DFT results

According to transition-state theory on optB88-vdW//r2SCAN+rVV10, the reaction EtI → I* + C2H5* (EtI = iodoethane) on clean (0001) surface of ruthenium (surface cell area 1.01 nm², p = 10 Pa) (remark: r2SCAN+rVV10 missed its lab check on sticking probabilities; its electronic state is in doubt; with estimated vibrations) has a log10 of the net rate per site in s⁻¹, ignoring competing reactions (150 °C) of 4.3, a log10 of the net rate per site in s⁻¹, ignoring competing reactions (250 °C) of 4.3, a log10 of the net rate per site in s⁻¹, ignoring competing reactions (350 °C) of 4.2 and a log10 of the net rate per site in s⁻¹, ignoring competing reactions (450 °C) of 4.2.

According to transition-state theory on HSE06-D3(BJ)//r2SCAN+rVV10, the reaction O-H* + MoO2Cl2 → O-MoO2Cl* + HCl at a full inhibitor layer of pyridine (bound by pyridine → pyridine*; 2.1 per nm²) on amorphous SiO2 surface with an OH density of 4.1 nm⁻² (surface cell area 1.45 nm², p = 10 Pa) (remark: not checked against measurements; one patch of a glass that a learned potential made; the slab has a lower form; with estimated vibrations) has a log10 of the net rate per site in s⁻¹, ignoring competing reactions (250 °C) of 0.9, a log10 of the net rate per site in s⁻¹, ignoring competing reactions (400 °C) of 0.7 and a log10 of the net rate per site in s⁻¹, ignoring competing reactions (550 °C) of 0.5.

At the transition-state theory on r2SCAN+rVV10 level, the reaction Mo(CO)6 → MoC6O6(NH2)* (in which the surface's Si-N bond parts, with what it took from the surface in brackets) at a full inhibitor layer of trichloro(propyl)silane (bound by Si(nPr)Cl3 + H* → SiC3H7Cl2* + HCl; 2.6 per nm²) on non-crystalline Si3N4 with 4.3 surface NH2 and 4.3 surface NH per square nanometer (surface cell area 1.16 nm², p = 10 Pa) (remark: not checked against measurements; a higher saddle may lie on the way; an unconfirmed saddle; its edge-sharing tetrahedra may be unusually reactive; one patch of a glass that a learned potential made; the product can fall back, so it assumes a further step that takes 1 s; the slab has a lower form; with estimated vibrations) shows a log10 of the net rate per site in s⁻¹, ignoring competing reactions (150 °C) of -32.7, a log10 of the net rate per site in s⁻¹, ignoring competing reactions (250 °C) of -26.6 and a log10 of the net rate per site in s⁻¹, ignoring competing reactions (350 °C) of -23.9.

At the transition-state theory on rev-vdW-DF2//r2SCAN+rVV10 level, the reaction O-H* + HfCp(NMe2)3 → O-Hf(C5H5)(NMe2)2* + HNMe2 (HfCp(NMe2)3 = (cyclopentadienyl)tris(dimethylamido)hafnium) at a full inhibitor layer of methanesulfonic acid (bound by MeSO3H + OH* → CH3SO3* + H2O; 4.2 per nm²) on amorphous HfO2 surface with an OH density of 6.7 nm⁻² (surface cell area 1.19 nm², p = 10 Pa) (remark: not checked against measurements; a higher saddle may lie on the way; a product has no bond to the surface, and might desorb; a surface atom is drawn up, over an unknown barrier; an unconfirmed saddle; one patch of a glass that a learned potential made; with estimated vibrations) shows a log10 of the net rate per site in s⁻¹, ignoring competing reactions (150 °C) of -35.1, a log10 of the net rate per site in s⁻¹, ignoring competing reactions (250 °C) of -29.8 and a log10 of the net rate per site in s⁻¹, ignoring competing reactions (350 °C) of -26.1.